1. rearranged form of hydroxylated hexagonal La2O3(0001), with OH, recoil ejection of OH from the surface, single trajectory, recoil energy 6.239 eV, whole OH group kicked along the outward surface normal, 2 O–La bonds to the surface, group's O atom 0.76 Å below the topmost atom, 1.20 nm² cell, 0 K: r²SCAN molecular dynamics atomic-sphere magnetic moment of the OH group at t = 54.62 fs 0.00 μ_B, atomic-sphere magnetic moment of the OH group at t = 65.12 fs 0.00 μ_B